- hexagonal magnesium platinum aluminum germanide Mg3PtAl3Ge2 (P-62m, hexagonal): r²SCAN formation energy per atom -0.50 eV per atom
- Zr4SiC3 (P63/mmc): DFT-LDA formation energy per atom -0.91 eV per atom
- tetragonal Cu16InB15Se32 (I-4, tetragonal): r2SCANh formation energy per atom -0.24 eV per atom
- Ca7ZnZr8(BO3)16 (R-3): PBE0 formation energy per atom -3.00 eV per atom
- tetragonal Y3Sb2Te (I4/mmm, tetragonal): r²SCAN formation energy per atom -1.48 eV per atom
- hexagonal strontium nickel germanide Sr2NiGe3 (P6/mmm, hexagonal): r²SCAN formation energy per atom -0.62 eV per atom
- rhombohedral ordered In0.5Ga0.5O (R32, rhombohedral): r²SCAN formation energy per atom -1.52 eV per atom
- rhombohedral intermetallic Mg2PdCu3 (R-3m, rhombohedral): r²SCAN formation energy per atom -0.27 eV per atom
- CaFe2O4-type SrY2O4: HSEsol formation energy per atom -3.55 eV per atom
- trigonal ordered K0.875Li0.125CaBiCl6 (P-3, trigonal), NSP calculation: HSEsol formation energy per atom -1.81 eV per atom
- FeTi2O5 (Cmcm): r2SCAN+U formation energy per atom -2.86 eV per atom
- Y8Si7CO28 (Cm): r2SCAN0 formation energy per atom -3.42 eV per atom